Simulation summary

1. 4H-silicon carbide, Mg–C defect pair (Mg(Si)–C(Si)), 4H polytype, charge +1, Cs symmetry: RPBE at r²SCAN's lattice (remark: the ground state's spin is unsure) bond length C-C (the shortest at the defect) 1.434 Å